## 2H-molybdenum ditelluride, Ta in an interstitial position (Ta_i)
r2SCAN+rVV10 results
remark: this charge state isn't settled
d_min(Ta–Mo), q = +1: 2.63 Å